Calculated properties

[PBE] ordered W0.5Mo0.5N (P3m1), +1.2% biaxial strain in the (0001) plane: perpendicular strain ε⊥ along the (0001) normal = -0.912 %
[PBEsol] ZnS (P3m1), -1% biaxial strain in the (0001) plane: perpendicular strain ε⊥ along the (0001) normal = 0.663 %
[PBE] InGaAl3N5 (R3m), +2% biaxial strain in the (0001) plane: perpendicular strain ε⊥ along the (0001) normal = -0.801 %
[rev-vdW-DF2] W2Mo2Se3Te5 (P3m1), +0.8% biaxial strain in the (0001) plane: perpendicular strain ε⊥ along the (0001) normal = -0.383 %
[PBE] Al2InGaO6 (R3), -2% biaxial strain in the (0001) plane: perpendicular strain ε⊥ along the (0001) normal = 1.308 %
[PBEsol] C14 ScFe2 (P63/mmc), +2% biaxial strain in the (0001) plane: perpendicular strain ε⊥ along the (0001) normal = -1.278 %
[PBE+D3(BJ)] Ti2VS4Se2 (P3m1), -1% biaxial strain in the (0001) plane: perpendicular strain ε⊥ along the (0001) normal = 0.902 %
[PBEsol] β-Si3N4 (P63/m), +2.4% biaxial strain in the (0001) plane: perpendicular strain ε⊥ along the (0001) normal = -0.882 %
[PBEsol] delta2-MoN, +0.5% biaxial strain in the (0001) plane: perpendicular strain ε⊥ along the (0001) normal = -0.305 %
[PBEsol] alpha-quartz SiO2, +2% biaxial strain in the (0001) plane: perpendicular strain ε⊥ along the (0001) normal = -0.254 %
[PBEsol] LiAlS2 (P3m1), -3% biaxial strain in the (0001) plane: perpendicular strain ε⊥ along the (0001) normal = 2.315 %
[PBEsol] Pb5S3Se2 (R-3m), +4.5% biaxial strain in the (0001) plane: perpendicular strain ε⊥ along the (0001) normal = -5.218 %
[r²SCAN] HfTi2Mo3N6 (P3m1), +0.8% biaxial strain in the (0001) plane: perpendicular strain ε⊥ along the (0001) normal = -0.490 %
[PBE] YAuO2 (P63/mmc), -1.5% biaxial strain in the (0001) plane: perpendicular strain ε⊥ along the (0001) normal = 1.002 %
[r²SCAN] WN (P63mc), +2% biaxial strain in the (0001) plane: perpendicular strain ε⊥ along the (0001) normal = -1.433 %
[PBE] ordered Sn1.5Ge1.5N4 (P-6), +3% biaxial strain in the (0001) plane: perpendicular strain ε⊥ along the (0001) normal = -1.014 %